Calculated properties

Task: estimate the DFT (PBEsol) result for a perovskite (BaZrO3)_8 cell with 1 O missing and Mg occupying 1 of the Zr positions (most stable configuration found, fully relaxed, monoclinic Cm, pseudocubic a ≤ b ≤ c) (remark: the same calculation in r2SCAN+rVV10 missed its lab check; functionals disagree on whether it's polar; the cell is polar, so this may be a frozen ferroelectric's response).
Answer: soft-mode wavenumber along a 203 cm⁻¹, frequency of the soft mode polarized along b 203 cm⁻¹, ω_soft (E ∥ c) 81 cm⁻¹, soft-mode fraction of the ionic dielectric tensor component ε_ion,aa 0.08, soft-mode dielectric strength normalised to the sum over all polar phonons (E ∥ b) 0.08 and soft-mode share of the c-axis lattice permittivity 0.19

Task: estimate the r2SCAN+rVV10 result for an anatase TiO2 supercell of 16 formula units containing 3 substitutional B (Ti site) and 1 interstitial B (lowest-energy configuration found, zero stress, space group P1, axes of the ideal anatase cell with a ≤ b) (remark: this method missed its lab check).
Answer: soft-mode wavenumber along a 311 cm⁻¹, frequency of the soft mode polarized along b 290 cm⁻¹, ω_soft (E ∥ c) 359 cm⁻¹, soft-mode fraction of the ionic dielectric tensor component ε_ion,aa 0.10, soft-mode dielectric strength normalised to the sum over all polar phonons (E ∥ b) 0.05 and soft-mode share of the c-axis lattice permittivity 0.17

Q: What does DFT-LDA give for the 8-formula-unit anatase TiO2 cell containing 2 Y_Ti and 1 oxygen vacancy (V_O) (lowest-energy configuration found, zero stress, space group P1, axes of the ideal anatase cell with a ≤ b) (remark: the same calculation in r2SCAN+rVV10 missed its lab check; the anatase cell is probably only metastable; the anatase cell may be better seen as another phase, as it has trigonal-prismatic sites; the anatase cell is partly reconstructed)?
A: The soft-mode wavenumber along a is 436 cm⁻¹, the ω_soft (E ∥ c) is 256 cm⁻¹ and the soft-mode share of the c-axis lattice permittivity is 0.09.

Task: estimate the r2SCAN+rVV10 result for perovskite SrZrO3 with 1 Y for Zr and 1 Nb for Zr in 8 formula units (lowest arrangement found, stress-free, space group P-1, pseudocubic axes a ≤ b ≤ c) (remark: this method missed its lab check).
Answer: soft-mode wavenumber along a 74 cm⁻¹, frequency of the soft mode polarized along b 79 cm⁻¹, ω_soft (E ∥ c) 152 cm⁻¹, soft-mode fraction of the ionic dielectric tensor component ε_ion,aa 0.24, soft-mode dielectric strength normalised to the sum over all polar phonons (E ∥ b) 0.12 and soft-mode share of the c-axis lattice permittivity 0.14

Task: estimate the r2SCAN+rVV10 result for anatase TiO2 with 1 Ga for Ti and 1 Sb for Ti in 16 formula units (lowest arrangement found, stress-free, space group Pm, the ideal anatase cell's axes a ≤ b) (remark: this method missed its lab check).
Answer: soft-mode wavenumber along a 253 cm⁻¹, frequency of the soft mode polarized along b 252 cm⁻¹, ω_soft (E ∥ c) 334 cm⁻¹, soft-mode fraction of the ionic dielectric tensor component ε_ion,aa 0.56, soft-mode dielectric strength normalised to the sum over all polar phonons (E ∥ b) 0.56 and soft-mode share of the c-axis lattice permittivity 0.39

Q: What does DFT-LDA give for perovskite-structured GdScO3 ((111)-oriented film under +2% biaxial strain, space group P21/c, pseudocubic setting with a ≤ b ≤ c) (remark: the same calculation in r2SCAN+rVV10 missed its lab check; r2SCAN+rVV10 missed a lab check of how strain shifts anatase's soft mode)?
A: The soft-mode wavenumber along a is 172 cm⁻¹, the frequency of the soft mode polarized along b is 172 cm⁻¹, the ω_soft (E ∥ c) is 139 cm⁻¹, the soft-mode fraction of the ionic dielectric tensor component ε_ion,aa is 0.22, the soft-mode dielectric strength normalised to the sum over all polar phonons (E ∥ b) is 0.22 and the soft-mode share of the c-axis lattice permittivity is 0.54.

Task: estimate the r2SCAN+rVV10 result for perovskite SrTiO3 with 6 Ba for Sr and 6 Zr for Ti in 8 formula units (one quasi-random cell, stress-free, space group Cm, pseudocubic axes a ≤ b ≤ c) (remark: this method missed its lab check; the cell is polar, so this may be a frozen ferroelectric's response; omits the quantum motion that keeps real SrTiO3 non-polar).
Answer: soft-mode wavenumber along a 114 cm⁻¹, frequency of the soft mode polarized along b 114 cm⁻¹, ω_soft (E ∥ c) 68 cm⁻¹, soft-mode fraction of the ionic dielectric tensor component ε_ion,aa 0.11, soft-mode dielectric strength normalised to the sum over all polar phonons (E ∥ b) 0.11 and soft-mode share of the c-axis lattice permittivity 0.18

Task: estimate the DFT-LDA result for Ruddlesden-Popper Sr5Ti4O13 ((001) film clamped to the lattice of LaNiO3, space group Ccce, the ideal Ruddlesden-Popper cell's axes a ≤ b) (remark: the same calculation in r2SCAN+rVV10 missed its lab check; r2SCAN+rVV10 missed a lab check of how strain shifts anatase's soft mode).
Answer: soft-mode wavenumber along a 143 cm⁻¹, frequency of the soft mode polarized along b 143 cm⁻¹, ω_soft (E ∥ c) 105 cm⁻¹, soft-mode fraction of the ionic dielectric tensor component ε_ion,aa 0.14, soft-mode dielectric strength normalised to the sum over all polar phonons (E ∥ b) 0.14 and soft-mode share of the c-axis lattice permittivity 0.12

Q: What does DFT-LDA give for MgO in the rock-salt structure with Be occupying 2 of the 16 Mg sites in the cell (one quasi-random supercell, film orientation: (111), biaxial strain: +1%, space group: P1, pseudocubic axes: a ≤ b ≤ c) (remark: the same calculation in r2SCAN+rVV10 missed its lab check; r2SCAN+rVV10 missed a lab check of how strain shifts anatase's soft mode)?
A: The soft-mode wavenumber along a is 446 cm⁻¹, the soft-mode fraction of the ionic dielectric tensor component ε_ion,aa is 0.12 and the soft-mode dielectric strength normalised to the sum over all polar phonons (E ∥ b) is 0.18.

Q: What does DFT-LDA give for anatase TiO2 with 1 In for Ti and 1 interstitial H in 16 formula units (lowest arrangement found, stress-free, space group Pm, the ideal anatase cell's axes a ≤ b) (remark: the same calculation in r2SCAN+rVV10 missed its lab check; the cell is polar, so this may be a frozen ferroelectric's response)?
A: The soft-mode wavenumber along a is 56 cm⁻¹, the frequency of the soft mode polarized along b is 238 cm⁻¹, the ω_soft (E ∥ c) is 314 cm⁻¹, the soft-mode fraction of the ionic dielectric tensor component ε_ion,aa is 0.17, the soft-mode dielectric strength normalised to the sum over all polar phonons (E ∥ b) is 0.58 and the soft-mode share of the c-axis lattice permittivity is 0.16.

Task: estimate the DFT (PBEsol) result for rutile TiO2 with 2 In for Ti and 1 O vacancy in 16 formula units (lowest arrangement found, stress-free, space group P1, the ideal rutile cell's axes a ≤ b) (remark: the same calculation in r2SCAN+rVV10 missed its lab check; the rutile cell can't hold a distortion that may lower it; undoped rutile TiO2 comes out much too soft).
Answer: soft-mode wavenumber along a 218 cm⁻¹, frequency of the soft mode polarized along b 127 cm⁻¹, ω_soft (E ∥ c) 64 cm⁻¹, soft-mode fraction of the ionic dielectric tensor component ε_ion,aa 0.19, soft-mode dielectric strength normalised to the sum over all polar phonons (E ∥ b) 0.13 and soft-mode share of the c-axis lattice permittivity 0.52

Q: What does r2SCAN+rVV10 give for rutile-phase TiO2 with 1 zinc substituted for titanium and 1 interstitial zinc for every 16 formula units (stress-free Cm structure, most stable atomic arrangement found, ideal rutile cell setting (a ≤ b)) (remark: this method missed its lab check; the rutile cell can't hold a distortion that may lower it; undoped rutile TiO2 comes out much too soft)?
A: The soft-mode wavenumber along a is 132 cm⁻¹, the frequency of the soft mode polarized along b is 72 cm⁻¹, the ω_soft (E ∥ c) is 88 cm⁻¹, the soft-mode fraction of the ionic dielectric tensor component ε_ion,aa is 0.12, the soft-mode dielectric strength normalised to the sum over all polar phonons (E ∥ b) is 0.14 and the soft-mode share of the c-axis lattice permittivity is 0.14.